RhGa$_5$ (I4/mcm, #140), (110) facet | r2SCAN (remark: on the first side of (110), nearest to Rh) | barrier to splitting gaseous H2 in r2SCAN 0.377 eV
Sb(SO$_4$)F$_3$ (P2$_1$2$_1$2$_1$, #19), (001) facet | r2SCAN (remark: on (001), nearest to O and Sb) | barrier to splitting gaseous H2 in r2SCAN 0.543 eV | transition-state energy for splitting H2 in r2SCAN 0.54 eV
ZrOsGe (P$\bar{6}$2m, #189), (11$\bar{2}$1) facet | r2SCAN (remark: on the OsGe side of (11−21), with the saddle 0.10 eV below the gas) | barrier to splitting gaseous H2 in r2SCAN 0 eV
Ag2HgSnSe4 (I-42m), (001) surface | r2SCAN (remark: on (001), next to Ag and Se) | barrier to splitting gaseous H2 in r2SCAN 1.693 eV | energy of H2's fragments side by side in r2SCAN 1.60 eV | transition-state energy for splitting H2 in r2SCAN 1.69 eV
Nd$_3$ZnN (Pnma, #62), (010) facet | the study of a molecule's splitting in DFT (r2SCAN, on a path from the gas that only a learned potential relaxed) (remark: on the Nd side of (010)) | barrier to splitting gaseous H2 in r2SCAN 0 eV
Ag$_2$HgGeS$_4$ (Pna2$_1$, #33), (100) facet | r2SCAN (remark: on (100), next to Hg and S) | barrier to splitting gaseous H2 in r2SCAN 1.131 eV | energy of H2's fragments side by side in r2SCAN 0.42 eV | transition-state energy for splitting H2 in r2SCAN 1.13 eV
Zr$_2$Tc (Cmcm, #63), (001) facet | the study of a molecule's splitting in DFT (r2SCAN, on a path from the gas that only a learned potential relaxed) (remark: on (001)) | barrier to splitting gaseous H2 in r2SCAN 0 eV
CeNiC$_2$ (Amm2, #38), (111) facet | the study of a molecule's splitting in DFT (r2SCAN, on a path from the gas that only a learned potential relaxed) (remark: on the CeNi side of (111)) | barrier to splitting gaseous H2 in r2SCAN 0 eV
Zr4TiN5 (C2/m), (31-2) surface | r2SCAN (remark: on (31−2), next to Zr) | barrier to splitting gaseous H2 in r2SCAN 0.37 eV | barrier to splitting adsorbed H2 in r2SCAN 0.51 eV | transition-state energy for splitting H2 in r2SCAN 0.37 eV | energy of H2's fragments side by side in r2SCAN -0.35 eV
Li$_6$V$_2$O$_7$ (C2/c, #15), (010) facet | r2SCAN (remark: on (010), nearest to Li and O) | barrier to splitting gaseous H2 in r2SCAN 0.11 eV | barrier to splitting adsorbed H2 in r2SCAN 0.23 eV | transition-state energy for splitting H2 in r2SCAN 0.11 eV
Sc$_4$HfN$_5$ (I4/mmm, #139), (001) facet | r2SCAN (remark: on the first side of (001), next to N and Sc) | barrier to splitting gaseous H2 in r2SCAN 0.524 eV | barrier to splitting adsorbed H2 in r2SCAN 0.61 eV | transition-state energy for splitting H2 in r2SCAN 0.52 eV | energy of H2's fragments side by side in r2SCAN 0.41 eV
Zr$_4$AlN$_2$ (Cmcm, #63), (130) facet | r2SCAN (remark: on (130), with the saddle 0.42 eV below the gas) | barrier to splitting gaseous H2 in r2SCAN 0 eV
Hg$_3$BeS$_4$ (I$\bar{4}$2m, #121), (001) facet | r2SCAN (remark: on (001), next to Hg and S) | barrier to splitting gaseous H2 in r2SCAN 1.139 eV | energy of H2's fragments side by side in r2SCAN -0.04 eV | transition-state energy for splitting H2 in r2SCAN 1.14 eV
LiZn$_2$AlSe$_4$ (I$\bar{4}$2m, #121), (101) facet | r2SCAN (remark: on (101), next to Li, Se and Zn) | barrier to splitting gaseous H2 in r2SCAN 0.534 eV | barrier to splitting adsorbed H2 in r2SCAN 0.70 eV | transition-state energy for splitting H2 in r2SCAN 0.53 eV | energy of H2's fragments side by side in r2SCAN -0.01 eV
Ti$_5$Sb$_3$ (Pnma, #62), (010) facet | the study of a molecule's splitting in DFT (r2SCAN, on a path from the gas that only a learned potential relaxed) (remark: on (010)) | barrier to splitting gaseous H2 in r2SCAN 0 eV
EuH (Fm-3m), (111) surface | the study of a molecule's splitting in DFT (r2SCAN, on a path from the gas that only a learned potential relaxed) (remark: on (111)) | barrier to splitting gaseous H2 in r2SCAN 0 eV
Dy$_2$Pd$_2$Ge$_3$ (Cmcm, #63), (010) facet | r2SCAN (remark: on (010), next to Dy and Ge) | barrier to splitting gaseous H2 in r2SCAN 0.376 eV | barrier to splitting adsorbed H2 in r2SCAN 0.63 eV | transition-state energy for splitting H2 in r2SCAN 0.38 eV | energy of H2's fragments side by side in r2SCAN -0.26 eV
Y2Rh3Ge (R-3m), (01-12) surface | r2SCAN (remark: on (01−12), with the saddle 0.17 eV below the gas) | barrier to splitting gaseous H2 in r2SCAN 0 eV
AgAl$_3$As$_2$Te$_2$ (P$\bar{4}$m2, #115), (001) facet | r2SCAN (remark: on (001), nearest to Ag) | barrier to splitting gaseous H2 in r2SCAN 1.736 eV | transition-state energy for splitting H2 in r2SCAN 1.74 eV
Mg3GaN (Pm-3m), (100) surface | r2SCAN (remark: on the Mg2N side of (100), nearest to Mg and N) | barrier to splitting gaseous H2 in r2SCAN 0.669 eV | energy of H2's fragments side by side in r2SCAN -0.66 eV | transition-state energy for splitting H2 in r2SCAN 0.67 eV
Ca$_3$Ni$_7$B$_2$ (R$\bar{3}$m, #166), (0001) facet | the study of a molecule's splitting in DFT (r2SCAN, on a path from the gas that only a learned potential relaxed) (remark: on (0001)) | barrier to splitting gaseous H2 in r2SCAN 0 eV
Ti2CSe (P63/mmc), (10-10) surface | r2SCAN (remark: on (10−10), next to C and Ti) | barrier to splitting gaseous H2 in r2SCAN 0.274 eV | barrier to splitting adsorbed H2 in r2SCAN 0.53 eV | transition-state energy for splitting H2 in r2SCAN 0.27 eV | energy of H2's fragments side by side in r2SCAN 0.10 eV
CaZnSi (P$\bar{6}$m2, #187), (10$\bar{1}$1) facet | r2SCAN (remark: on the Zn side of (10−11), next to Ca) | barrier to splitting gaseous H2 in r2SCAN 0.024 eV | barrier to splitting adsorbed H2 in r2SCAN 0.12 eV | transition-state energy for splitting H2 in r2SCAN 0.02 eV
ordered Ga$_{0.5}$Al$_{0.5}$Bi (I$\bar{4}$2d, #122), (110) facet | r2SCAN (remark: on (110), next to Al and Bi) | barrier to splitting gaseous H2 in r2SCAN 0.93 eV | energy of H2's fragments side by side in r2SCAN 0.26 eV | transition-state energy for splitting H2 in r2SCAN 0.93 eV